Simulation summary

* Sc₃Tb₄Se₇ [R3̄m]: r2SCAN with the coupling to phonons γ (r2SCAN) 34.97 mJ/(mol K²)